Computed values

With ωB97M-V/SMD//B3LYP-D4, we obtain for the first intermediate in the aqueous cleavage of the Si-O bond of SiF3-OSiH3 (a cluster model of SiO2) by water (helped by NH4⁺) (3 further explicit waters, etchant at 1 mol/L, associative path; at this point: adduct) a WBI of the Si–O bond to the leaving group of 0.67, an IAO-derived charge of the silicon center of 2.03 e and a net atomic charge of the leaving O from IAO population analysis of -1.01 e.